monoclinic Nb8Cu2O21 in C2/m
functional: r²SCAN
density-of-states mass of conduction electrons: 3.9 m_0
conduction-band effective DOS at 300 K: 2e+20 cm⁻³
energy of the next conduction band above the lowest one: 0.13 eV
effective mass of holes: 8.0 m_0
hole DOS mass mdh: 13 m_0
effective density of states in the valence band at 300 K: 1.2e+21 cm⁻³

tetragonal AlNiMg14O16 in P4/mmm
functional: r2SCAN+U
density-of-states mass of conduction electrons: 0.36 m_0
conduction-band effective DOS at 300 K: 5.5e+18 cm⁻³
energy offset of the next same-spin conduction band: 1.94 eV
hole DOS mass mdh: 14 m_0
effective density of states in the valence band at 300 K: 1.4e+21 cm⁻³
ΔE to next VB (same spin): 0.83 eV

tetragonal Ti5Sr4RaO15 in P4/mmm
functional: r²SCAN
density-of-states mass of conduction electrons: 2.4 m_0
conduction-band effective DOS at 300 K: 9.2e+19 cm⁻³
energy of the next conduction band above the lowest one: 0.00 eV
effective mass of holes: 2.3 m_0
hole DOS mass mdh: 5.9 m_0
effective density of states in the valence band at 300 K: 3.6e+20 cm⁻³

monoclinic CsMnF4·2H2O in C2/c
functional: r2SCAN+U
density-of-states mass of conduction electrons: 15 m_0
conduction-band effective DOS at 300 K: 1.5e+21 cm⁻³
energy offset of the next same-spin conduction band: 0.00 eV
energy distance to the bottom of the conduction band of opposite spin: 1.97 eV
effective mass of holes: 16 m_0
hole DOS mass mdh: 8.1 m_0

triclinic CuC3N2H4Cl3 in P-1
functional: r2SCAN+rVV10
density-of-states mass of conduction electrons: 12 m_0
conduction-band effective DOS at 300 K: 1.1e+21 cm⁻³
energy offset of the next same-spin conduction band: 2.18 eV
effective mass of holes: 9.8 m_0
hole DOS mass mdh: 7.8 m_0
effective density of states in the valence band at 300 K: 5.5e+20 cm⁻³

TlCoHfS3 in P21/m
functional: r²SCAN
density-of-states mass of conduction electrons: 1.9 m_0
conduction-band effective DOS at 300 K: 6.4e+19 cm⁻³
energy offset of the next same-spin conduction band: 0.00 eV
effective mass of holes: 4.1 m_0
hole DOS mass mdh: 7.2 m_0
effective density of states in the valence band at 300 K: 4.8e+20 cm⁻³

K2SiO2(NH2)2 in P21/c
functional: r²SCAN
density-of-states mass of conduction electrons: 0.48 m_0
conduction-band effective DOS at 300 K: 8.4e+18 cm⁻³
energy of the next conduction band above the lowest one: 1.47 eV
effective mass of holes: 16 m_0
hole DOS mass mdh: 17 m_0
effective density of states in the valence band at 300 K: 1.8e+21 cm⁻³

Y2WO6 in P42/mnm
functional: r²SCAN
density-of-states mass of conduction electrons: 2.5 m_0
conduction-band effective DOS at 300 K: 9.9e+19 cm⁻³
energy of the next conduction band above the lowest one: 0.19 eV
effective mass of holes: 2.5 m_0
hole DOS mass mdh: 2.5 m_0
effective density of states in the valence band at 300 K: 9.7e+19 cm⁻³

cubic Cr4AlCoS8 in F-43m
functional: r²SCAN
density-of-states mass of conduction electrons: 6.5 m_0
conduction-band effective DOS at 300 K: 4.2e+20 cm⁻³
energy offset of the next same-spin conduction band: 0.00 eV
effective mass of holes: 5.3 m_0
hole DOS mass mdh: 6.4 m_0
effective density of states in the valence band at 300 K: 4.1e+20 cm⁻³

cubic ZrCu3NaTe4 in P-43m
functional: r2SCAN+rVV10
density-of-states mass of conduction electrons: 3.8 m_0
conduction-band effective DOS at 300 K: 1.8e+20 cm⁻³
energy of the next conduction band above the lowest one: 0.20 eV
effective mass of holes: 0.72 m_0
hole DOS mass mdh: 1.6 m_0
effective density of states in the valence band at 300 K: 5.2e+19 cm⁻³

monoclinic NpK2GeS4 in P2/m
functional: r2SCAN+rVV10
density-of-states mass of conduction electrons: 15 m_0
conduction-band effective DOS at 300 K: 1.4e+21 cm⁻³
energy offset of the next same-spin conduction band: 0.00 eV
effective mass of holes: 1.0 m_0
hole DOS mass mdh: 2.3 m_0
effective density of states in the valence band at 300 K: 8.9e+19 cm⁻³

orthorhombic InRb3I4 in Cmmm
functional: r2SCAN+rVV10
density-of-states mass of conduction electrons: 1.1 m_0
conduction-band effective DOS at 300 K: 3e+19 cm⁻³
energy of the next conduction band above the lowest one: 0.61 eV
effective mass of holes: 4.2 m_0
hole DOS mass mdh: 11 m_0
effective density of states in the valence band at 300 K: 9.5e+20 cm⁻³